First-principles data

crystal	space group	case	functional	remark	result	observed
CuPdPtHf	#119	-	PET-MAD-S 1.6 (machine-learned potential)	-	elastic constant C44 77.37 GPa; Poisson's ratio (Hill average) 0.331; longitudinal speed of sound in a polycrystal 4.236 km/s; transverse speed of sound in a polycrystal 2.129 km/s; elastic Debye temperature 286.6 K	-
HfCu2Sr2Se5(010)	#12	4.0 Å slab	rev-vdW-DF2	-	electron affinity 3.39 eV	-
Zn2LaAs2	-	(10-11)-cut slab, thickness: approx. 10 Å, indexing: ordered cell, substitution: Li for outermost Zn	hybrid DFT (HSE06)	-	calculated band gap 0.00 eV	-
CuLaO3(100)	#57	8.0 Å slab	DFT (PBEsol)	-	ionization energy 4.93 eV	-
NiPdSb(110)	#216	6.2 Å slab	r²SCAN+rVV10	-	density of states within about 0.2 eV of the Fermi level 0.761 states/eV per atom	-
GeSbTe	#52	2D form, 2 monolayers	DFT (r2SCAN)	-	mean electron effective mass 0.51 m_e	-
Sr2AsCl(11-20)	#166	11.1 Å slab	DFT (PBEsol)	-	ionization energy 3.50 eV	-
tetragonal hafnium(IV) oxide(101)	-	8.8 Å slab	DFT (PBEsol)	-	ionization energy 6.81 eV	-
V2Mn3CoSi2	R3m	Pt substituting for Co, 1 in 4	hybrid DFT (HSE06)	-	density of states within about 0.4 eV of the Fermi level 0.392 states/eV per atom	-
PtCo2Fe3(10-10)	#164	14.0 Å slab	DFT (PBEsol)	doubtful: the cells may differ in a second way, such as a distortion that only some of them made, so their differences needn't come from the stated change	surface energy 2.29 J/m2	-
Cd3S2Se	#71	neutral O(i), 30-atom host supercell, chemical potentials taken from the elemental phases	DFT (LDA)	doubtful: it includes the strain energy of another functional's geometry	formation energy -1.50 eV	-
Zn2HfY	#123	Hg(Zn), on 1 of 16 sublattice sites	DFT (r2SCAN)	-	density of states within about 0.4 eV of the Fermi level 0.619 states/eV per atom	-
Mo2W2Nb3	#166	-	DFT (r2SCAN)	-	density of states within about 0.2 eV of the Fermi level 0.520 states/eV per atom	-
alpha-PbO2-type germanium(IV) oxide	-	P(O), on 1 of 16 sublattice sites	DFT (r2SCAN)	-	calculated widest gap near the Fermi level 1.111 eV; calculated gap between filled and empty levels 0.000 eV	undoped GeO2 (rutile, P42/mnm): band gap 4.6 eV
Fe2NiB2	P4/mbm	Li substituting for Ni, 1 in 8	DFT (PBEsol)	-	lattice constant a 5.321 Å; lattice constant c 2.894 Å; mean distance from the doped site to its 4 nearest neighbours 2.157 Å; change in volume per atom -0.607 %	-
ReMg7P4N12	#1	distant pair	DFT (PBEsol)	-	net spin moment of the cell 6 μB; largest spin moment on one atom 1.416 μB; interaction energy of the pair (negative for attraction) -0.018 eV	-
zinc monosulfide	#156	Sn(S) (site 8 of 8), 4.17% Sn doping	DFT (PBEsol)	doubtful	net spin moment of the cell 0.119 μB; largest spin moment on one atom 0.021 μB	-
Sn3Pd4SrBa2	#115	neutral Pd(Sn) (4-fold site), 30-site supercell	DFT (PBEsol)	-	density of states within about 0.4 eV of the Fermi level 0.580 states/eV per atom	-
dihafnium silicide	#140	Ga(Hf), on 1 of 16 sublattice sites	DFT (LDA)	doubtful: it includes the strain energy of another functional's geometry	substitution energy 1.67 eV	-
Cr3N2(0001)	#167	4.7 Å slab	DFT (PBEsol)	-	density of states within about 0.2 eV of the Fermi level 0.749 states/eV per atom	-
InZn2PN4	#31	Zr(In), on 1 of 4 sublattice sites	DFT (r2SCAN)	-	lattice constant a 6.475 Å; lattice constant b 5.493 Å; lattice constant c 5.208 Å; mean distance from the doped site to its 4 nearest neighbours 2.148 Å; change in volume per atom 0.623 %	-
AgCu7	I4/mmm	(100) surface, 9.1 Å film	DFT (LDA)	-	density of states within about 0.2 eV of the Fermi level 0.279 states/eV per atom	-
Cr2CaBa2O6	#139	neutral Va(O) (next to 1 Cr), 44-atom host supercell, chemical potentials taken from the elemental phases	r²SCAN+rVV10	doubtful: it includes the strain energy of another functional's geometry	formation energy 5.21 eV	-
pyrite-type sodium hyperoxide(110)	-	7.7 Å slab	MGGAC	-	ionization energy 4.33 eV	-